Computed values

Crystal  Space group  Case  Theory  Remark  Result
β-Si3N4(0001) with 6.0 F and 6.0 NH per nm²  -  -  r2SCAN+rVV10  this level lies at the slab's back; a thin slab's edges, which may be those of its other face  conduction band minimum relative to the vacuum level -1.60 eV
amorphous In-Ga-Zn oxide (In:Ga:Zn = 2:2:1)  -  O atom (of a hydroxyl; neighbours In at 2.23 Å (which has 6 O), In at 2.25 Å (6 O); H at 0.986 Å; 0.99 Å from the defect) at interstitial H (charge -1; as a hydroxyl; nearest metals Ga at 2.3 Å, In at 2.6 Å, In at 2.7 Å, Ga at 2.7 Å and In at 2.9 Å)  HSE06 on r2SCAN geometries  such values missed their lab check; a learned potential made the glass; the structure isn't a minimum in HSE06; metals trap two of the electrons, and in HSE06 such forms are almost never as stable as charge +1  quadrupole coupling C_Q of ¹⁷O -4.97 MHz; field-gradient asymmetry η 0.29
amorphous oxide of In and Ga in the atomic ratio 1:5  -  O atom (bonded to 1 In and 2 Ga; 2.48 Å from the defect) at an O vacancy holding two H (charge 0; as two H on metals; the missing O was bonded to 3 Ga; nearest metals Ga at 2.0 Å, Ga at 2.0 Å, Ga at 2.5 Å, Ga at 3.2 Å and Ga at 3.6 Å)  DFT (r2SCAN)  such values missed their lab check; a learned potential made the glass  quadrupole coupling C_Q of ¹⁷O 3.99 MHz; field-gradient asymmetry η 0.50
dissociation of adsorbed CH3CHC(C)O into adsorbed CH2CHC(C)O and H on Ru(10-15)  -  -  optB88-vdW//rev-vdW-DF2  the same calculation in rev-vdW-DF2 missed its lab check  activation barrier from the adsorbed reactant 0.52 eV
H at an interstitial site in amorphous In-Zn oxide (In:Zn = 1:5 at. ratio)  -  realization no. 5 of the 150-atom cell  HSE06 + transition-state theory with r2SCAN prefactors  a learned potential made the glass; the activation energy is too high, to judge by measurements  log10 of the defect's diffusivity in cm²/s (charge +1, at 100 °C) -17.2; log10 of the defect's diffusivity in cm²/s (charge +1, at 200 °C) -13.7; log10 of the defect's diffusivity in cm²/s (charge +1, at 300 °C) -11.4; log10 of the defect's diffusivity in cm²/s (charge +1, at 400 °C) -9.7
α-cristobalite SiO2(101) surface with 2.4 OSi(CH3)3 and 2.4 OH groups per nm²  -  surface C atom (bonded to 3 H, and to C of the adsorbate; 1.1 Å below the adsorbate-free surface's top heavy atom) beside reacted EtCOOH (turned into C4H9O2 (with CH3 from the slab, on Si)), adsorption density 0.61 nm⁻²  PBEsol ΔSCF on r2SCAN+rVV10 geometries  its lab check passed, but had no case like this; one of several forms of this termination; other products may be lower  core-level C 1s binding energy (from the vacuum level of the adsorbate-free surface, calibrated to one measured line) 289.30 eV
gas-phase reaction ScCl3(thf) → ScCl3 + THF  -  thf: tetrahydrofuran  a collision-limit estimate on ωB97M(2)//PBE0-D3(BJ)  not checked against measurements  log10 of an upper bound on the high-pressure rate constant in s⁻¹ (200 °C) -0.4; log10 of an upper bound on the high-pressure rate constant in s⁻¹ (300 °C) 2.8; log10 of an upper bound on the high-pressure rate constant in s⁻¹ (400 °C) 5.1
amorphous oxide of In and Zn in the atomic ratio 2:1  -  O atom (bonded to 3 In at 2.06 to 2.12 Å), non-defective cell, melt-quench realization 2  LAK on r2SCAN geometries  such values missed their lab check; a learned potential made the glass  quadrupole coupling C_Q of ¹⁷O 3.55 MHz
Si(001) surface covered with Si2N2O  -  Si dangling bond (backed by three Si, a centre of the Pb family) near the interface, 0.8 Å into the Si from interface 1, total charge 0, reaction: Si• + HF → Si-F + H  LC-ωPBE  one path at one site in one model; the released atom ends up bonded, not free; an end point may not be fully relaxed; the path dips below its start; not checked against measurements  energy of the initial state relative to the neutral dangling bond alone and HF in the gas 0.41 eV
interstitial Ni in amorphous CaMgSi2O6  -  total charge +1, E_F halfway between the band edges, sample mean over cells with the metal at each cell's lowest-energy site  DD-PBE0 on r2SCAN geometries  not checked against measurements; a learned potential made the glass  solution energy (against a free Ni atom) -2.98 eV
Co segregant at the Ti-terminated Rh(111)/TiN(111) coincidence interface  -  one impurity atom per 1.00 nm², near-coincidence match of 16:13 surface cells, in-plane rotation 13.9°, misfit accommodated by straining TiN -0.4% and -0.4%  DFT (r2SCAN)  this method missed its lab check; an idealized interface, with no sites tried inside the TiN; the conductor would break within itself first  Rice-Wang change in the work of separation per solute atom (negative if embrittling) (solute on the Rh fracture surface) -0.21 eV; change in the work of separation per area (solute on the Rh fracture surface) -0.03 J/m²
a-Al2O3 (7.2 OH/nm²)  -  reaction [C2H3O2]* + AlMe2(OiPr) → Me* + [C2H3O2]AlMe(OiPr)* (AlMe2(OiPr) = isopropoxodimethylaluminium) at a full inhibitor layer of acetic acid (bound by AcOH + OH* → C2H3O2* + H2O; 5.4 per nm²), less one molecule per cell,, 1.11 nm² supercell, gas pressure 10 Pa  transition-state theory on rev-vdW-DF2//r2SCAN+rVV10  not checked against measurements; an unconfirmed saddle; one patch of a glass that a learned potential made; the product can fall back, so it assumes a further step that takes 1 s; the reference layer relaxed to a lower form; the slab has a lower form; with estimated vibrations  log10 of the net rate per site in s⁻¹, ignoring competing reactions (150 °C) -15.4; log10 of the net rate per site in s⁻¹, ignoring competing reactions (250 °C) -15.8; log10 of the net rate per site in s⁻¹, ignoring competing reactions (350 °C) -16.0
AlN, layered hexagonal, buckling suppressed by constraint, cation-site dopants Zn (4.17%) and Si (4.17%)  -  σ = 0, single SQS configuration, Al44Zn2Si2N48  r2SCAN+rVV10  not checked against measurements  energy relative to the wurtzite phase 249.2 meV per formula unit
decomposition of the PO adsorbate to O and P adatoms on mixed Al/Co-terminated CoAl(110)  -  -  harmonic transition-state theory on r2SCAN+rVV10//rev-vdW-DF2  the same calculation in rev-vdW-DF2 missed its lab check on barriers; the slab's lower magnetic state isn't used  log10 of the forward rate constant in s⁻¹ (200 °C) 10.0; log10 of the forward rate constant in s⁻¹ (300 °C) 10.5; log10 of the forward rate constant in s⁻¹ (400 °C) 10.8; log10 of the backward rate constant in s⁻¹ (300 °C, per site at unit coverages) 6.0
wurtzite AlN alloyed with Sc at 33.3% of the cation sites  -  σ = 0, single SQS configuration, Al32Sc16N48  DFT (r2SCAN)  -  longitudinal sound speed along c at open circuit 8.85 km/s
Al3Ni2  P-3m1  (02-21) facet, outer planes as cut: Al2/Al/Ni/Ni at depths of 0.0/0.1/0.8/0.9 Å, axes: 4.0 × 4.0 × 4.9 Å  optB88-vdW//rev-vdW-DF2  not checked against measurements  work function 4.50 eV